First-principles data

Al6N2P3As (space group P3m1); BEEF-vdW; formation energy from the elements: -0.56 eV/atom
GaIrFeHf (space group F-43m); DFT (LDA); formation energy from the elements: -0.67 eV/atom
Ga3Cu6SrBa2 (space group C2/m); hybrid DFT (HSE06); formation energy from the elements: -0.25 eV/atom
Ga2Zn2Ca2Sr (space group R-3m); DFT (r2SCAN); formation energy from the elements: -0.42 eV/atom
NbTaSc2O8 (space group P-1); hybrid DFT (HSE06); formation energy from the elements: -3.26 eV/atom
TiBi2PbO6 (space group R3); DFT (PBEsol); formation energy from the elements: -1.73 eV/atom
Rb3As (space group Fm-3m); DFT (r2SCAN); formation energy from the elements: -0.38 eV/atom
InZr5 (space group P-62m); mBEEF; formation energy from the elements: -0.15 eV/atom
AlCuTe2 (space group Pm); r²SCAN+D3(BJ)-ATM+SOC; formation energy from the elements: -0.33 eV/atom
ZnCdSrSi2 (space group I-4m2); OFR2; formation energy from the elements: -0.27 eV/atom
MoW2Ta2 (space group I4mm); AM05 (remark: doubtful: it includes the strain energy of another functional's geometry); formation energy from the elements: -0.12 eV/atom
Sn4ScZrY2 (space group Cm); hybrid DFT (HSE06); formation energy from the elements: -0.71 eV/atom
Ta2GeSi3 (space group P4mm); hybrid DFT (HSE06); formation energy from the elements: -0.38 eV/atom
SnCu2Y (space group Fm-3m); vdW-DF2; formation energy from the elements: -0.26 eV/atom
HgBe3S3Se (space group R3m); DFT (PBEsol); formation energy from the elements: -0.71 eV/atom
Ga5SbAs4 (space group I-4m2); MS-PBEl; formation energy from the elements: -0.29 eV/atom
Fe2SnSi3 (space group I4mm); PET-OMat-S (machine-learned potential); formation energy from the elements: -0.15 eV/atom
Cs2ZrSe3 (space group Cmcm); DFT (PBEsol); formation energy from the elements: -1.39 eV/atom
Sc4Y3LaSb4 (space group I4mm); DFT (r2SCAN); formation energy from the elements: -1.01 eV/atom
SrLuCuSe3 (space group Cmcm); hybrid DFT (HSE06); formation energy from the elements: -1.74 eV/atom
Hg4SiGe3Se4 (space group Cm); DFT (PBEsol); formation energy from the elements: -0.08 eV/atom
In2Ag2Se3S (space group C2); PET-OMat-S (machine-learned potential); formation energy from the elements: -0.43 eV/atom
Cr2Ti3 (space group R-3m); DFT (LDA); formation energy from the elements: -0.01 eV/atom
Ir4Cu3Si2 (space group P-3m1); hybrid DFT (HSE06); formation energy from the elements: -0.34 eV/atom